When sulfur replacing oxygen paired with strontium replacing hafnium (S_O–Sr_Hf) in m-HfO2 (charge -1, spin 1/2, on the O site with 3 Hf at a mean 2.08 Å, about C1 symmetry, nucleus: O with 3 Hf at 2.06 to 2.25 Å and 1 S at 2.33 Å, 2.33 Å from the atom with the most spin) is calculated with DFT-HSE06 (remark: this charge is never the stable one), the ¹⁷O hyperfine coupling (Axx + Ayy + Azz)/3 is -58.7 MHz, the axial component of the ¹⁷O hyperfine tensor, (A∥ − A_iso)/2 is -47.5 MHz, the electric quadrupole interaction constant eQV_zz/h of O-17 is -3.07 MHz, the ηQ is 0.29, the Voronoi atomic spin population ρ is 0.281 electrons and the PAW-sphere s spin population of the atom is 0.009 electrons.
When SiH3SiHSiH3 adsorbed on Co/Si-terminated CoSi(100) precovered with 3.2 Me-amd per nm² (1.56 nm² cell, Me-amd: N,N'-dimethylacetamidinate) is calculated with rev-vdW-DF2 (remark: this method missed its lab check on clean surfaces; the layer has a lower arrangement that the search missed; the clean surface's cell may differ in width), the weakening of adsorption relative to the clean surface (positive if weaker) is 3.72 eV.
We ran binary-encounter-Bethe (BEB) theory on G0W0 levels//ωB97X-D3(BJ) on gaseous GeClBr3 (name: tribromochlorogermane) (remark: not checked against measurements) and found that its 100 eV total electron ionisation (EI) cross-section is 17.4 Å², its 200 eV total electron ionisation (EI) cross-section is 13.0 Å², its 500 eV total electron ionisation (EI) cross-section is 7.26 Å² and its 1000 eV total electron ionisation (EI) cross-section is 4.31 Å².
When an O atom (bonded to 1 In, 1 Ga and 1 Zn; 3.35 Å from the defect) at interstitial H (charge +1; as a hydroxyl; nearest metals In at 2.5 Å, Ga at 2.5 Å, In at 2.6 Å, In at 2.7 Å and Zn at 2.8 Å) in amorphous oxide with a metal composition of In:Ga:Zn = 3:1:2 is calculated with HSE06 on r2SCAN geometries (remark: such values missed their lab check; a learned potential made the glass), the nuclear quadrupole coupling constant C_Q of ¹⁷O is 4.86 MHz.
When TS(Pt(CH3)2(CO) + SiH2Cl2 → Pt(SiH2Cl)(CH3)2Cl(CO), gas-phase oxidative addition) (singlet PES) is calculated with ωB97X-D3(BJ), the modulus of the imaginary frequency ω‡ is 79 cm-1 and the net Hirshfeld charge on the first reactant moiety is 0.08 e.
We ran r2SCAN on r2SCAN+rVV10 geometries on an N atom (in C4H13N2Si; bonded to 2 C and Si; accepting an H bond from O) of the adsorbed product of the step O-H* + SiH(NMe2)3 → O-SiH(NMe2)2* + HNMe2 on hydroxylated (001) face of anatase-phase TiO2 bearing 4.7 terminal OH groups per square nanometer (coverage 0.78 × 10¹⁴ cm⁻²) (remark: the real surface's full reconstruction is left out; the product may have lower forms) and found that its atoms-in-molecules (AIM) charge on N in the ground state is -1.52 e, its final-state Bader charge of N, including the core-hole charge is -1.32 e and its increase in the adsorbate's Bader electron population with the core hole (an overestimate of the charge transfer) is 0.15.
When the reactant complex of the gas-phase ligand exchange Ti(N(CH3)2)4 + BCl3 → Ti(N(CH3)2)3Cl + BCl2N(CH3)2 (singlet state) is calculated with PW6B95-D3(BJ)//ωB97X-D3(BJ) (remark: not checked against measurements), the enthalpy relative to the separated reactants at 298 K is -156.1 kJ mol⁻¹.
We ran DFT-HSE06 on H interstitial near the interface between Al2O3 and In-terminated InP(001) (1.5 Å into the InP from interface 2, the lower cation-terminated (001) face of InP against Al2O3, bonded to 1 P at charge +1, bonded to 2 In at charge -1) (remark: one site in one model; this method missed its lab check) and found that its Fermi contact coupling of 115In at the atom carrying the most spin, charge state 0 is 6709.8 MHz.
We ran DFT-HSE06 on V_O in a-In-Si-O (In:Si = 5:1) (mean across 5 O positions with 4-fold coordination by In) (remark: a learned potential made the glass; not checked against measurements; the RPA puts such levels lower in energy; leaves out sites that trap nothing; some of its traps are shallow in r2SCAN, and may ionise in a larger cell) and found that its (+2/0) level depth below EC, both charge states fixed at one site is 0.10 eV.
When the breaking of the Ge-O bond in a cluster model of SiGe, Ge(SiH3)3-OH, by HF with H3O⁺ participation in the aqueous phase (with 3 extra water molecules treated explicitly, 1 mol L⁻¹ preassembled etchant, via an associative pathway) is calculated with B3LYP-D4/C-PCM (remark: this method missed its lab check; rough, as its top isn't a saddle), the rise in G at 25 °C evaluated between the same two points as the ωB97M-V barrier is 32.4 kJ mol⁻¹.
We ran harmonic transition-state theory on r2SCAN+rVV10//rev-vdW-DF2 on the reaction Mo(NH3)Cp2* → MoCp2* + NH3* on Mo/N-terminated β-Mo2N(001) (remark: the same calculation in rev-vdW-DF2 missed its lab check on barriers; an adsorbate's ring lies on the surface, and has nearly left its metal; the barrier may be far too high, as the path may not begin at the reactant's lowest pose) and found that its log10(kf/s⁻¹) at 200 °C is 5.0, its log10(kf/s⁻¹) at 300 °C is 6.3 and its log10(kf/s⁻¹) at 400 °C is 7.3.
We ran rev-vdW-DF2//r2SCAN+rVV10 on the etch step (*N)2SiF2 + HCl(g) → (*N)SiClF2 + *NH (HCl breaking the Si-N back bond; once the site has reacted with 1 HF) on β-Si3N4(10-10) with surface group densities of 4.5 nm⁻² for NH2 and 4.5 nm⁻² for NH (periodic slab with a lateral area of 1.32 nm²) (remark: r2SCAN+rVV10 missed its lab check on barriers; a higher saddle may lie on the way; a proton is already shared or passed in the adsorbed state; the saddle covers only a later part of the step) and found that its forward barrier from the adsorbed state is 2.21 eV.